* CeO2(111) covered by Au(111): r²SCAN+rVV10 shortest interatomic distance across the interface 2.43 angstrom, interface dipole 0.715 eV
* Fm-3m DyH2(111) on P63mc AlN(0001)A, fit 2: r²SCAN+rVV10 shortest interatomic distance across the interface 1.80 angstrom
* BAs(111)A covered by Cd(0001), lattice match 3: r²SCAN+rVV10 shortest interatomic distance across the interface 2.30 angstrom, interface dipole -1.24 eV
* R-3m PdCoO2(01-15) on R-3c Al2O3(0001), fit 2: r²SCAN+rVV10 shortest interatomic distance across the interface 1.82 angstrom, interface dipole 0.150 eV
* MgGeO3(110) covered by ZrNi3(10-10): r²SCAN+rVV10 shortest interatomic distance across the interface 2.05 angstrom, interface dipole -0.0522 eV
* tetragonal ZrO2(001) covered by hexagonal Co(10-10), lattice match 2: r²SCAN+rVV10 shortest interatomic distance across the interface 1.88 angstrom, interface dipole 0.180 eV
* Fm-3m Au(100) on R-3m NaRhO2(10-14): r²SCAN+rVV10 shortest interatomic distance across the interface 2.36 angstrom, interface dipole 1.31 eV
* SrAl4O7(001) covered by RuAl(110): r²SCAN+rVV10 shortest interatomic distance across the interface 1.83 angstrom, interface dipole 0.485 eV
* AlN(10-10) covered by Co2AlSi2(0001): r²SCAN+rVV10 shortest interatomic distance across the interface 1.79 angstrom, interface dipole 1.30 eV
* cubic C(100) covered by Bi2Al4O9(001): r²SCAN+rVV10 shortest interatomic distance across the interface 1.22 angstrom, interface dipole -0.630 eV
* ZnSiO3(100) covered by AlGaN2(010) [wurtzite (10-10)]: r²SCAN+rVV10 shortest interatomic distance across the interface 1.92 angstrom
* Fm-3m Ag(100) on Fm-3m MgS(100): r²SCAN+rVV10 shortest interatomic distance across the interface 2.68 angstrom, interface dipole 0.728 eV
* I4/mmm In(101) on P-3m1 AgScSe2(10-10): r²SCAN+rVV10 shortest interatomic distance across the interface 2.77 angstrom, interface dipole -1.46 eV
* SiO2(001) (I-42d) covered by rhombohedral Al2O3(01-12): r²SCAN+rVV10 shortest interatomic distance across the interface 1.68 angstrom, interface dipole -2.17 eV
* CaO(100) covered by Ca(111): r²SCAN+rVV10 shortest interatomic distance across the interface 2.45 angstrom, interface dipole 2.30 eV
* MgAl2O4(111) covered by Be(0001), lattice match 2: r²SCAN+rVV10 shortest interatomic distance across the interface 1.58 angstrom, interface dipole 3.64 eV
* monoclinic ZrO2(110) covered by IrO2(101): r²SCAN+rVV10 shortest interatomic distance across the interface 2.01 angstrom, interface dipole 1.11 eV
* orthorhombic SrZrO3(010) covered by Ta2B(001): r²SCAN+rVV10 shortest interatomic distance across the interface 2.06 angstrom, interface dipole 2.34 eV
* AlSb(111)B covered by VH2(111): r²SCAN+rVV10 shortest interatomic distance across the interface 1.78 angstrom, interface dipole -0.531 eV
* monoclinic HfO2(11-1) covered by Au(100): r²SCAN+rVV10 shortest interatomic distance across the interface 2.19 angstrom, interface dipole 0.442 eV
* Na2S(111) covered by Hf(0001): r²SCAN+rVV10 shortest interatomic distance across the interface 2.65 angstrom, interface dipole 3.43 eV
* Pm-3m TbHg(100) on Fm-3m CdO(100): r²SCAN+rVV10 shortest interatomic distance across the interface 2.12 angstrom, interface dipole -0.220 eV
* AlN(10-10) covered by LiZn(100): r²SCAN+rVV10 shortest interatomic distance across the interface 1.97 angstrom, interface dipole -0.561 eV
* R-3m PdCoO2(01-12) on P-3m1 CaMg2N2(0001): r²SCAN+rVV10 shortest interatomic distance across the interface 1.95 angstrom, interface dipole 1.86 eV